First-principles data

rev-vdW-DF2 run on adsorbed CH3OH on the iridium (111) surface already bearing 1.9 methylcyclopentadienyl groups per square nanometer, 1.61 nm² cell finished: intramolecular C–H bond length of the adsorbed species = 1.10 angstrom, intramolecular C–O bond length of the adsorbed species = 1.43 angstrom, intramolecular O–H bond length of the adsorbed species = 0.99 angstrom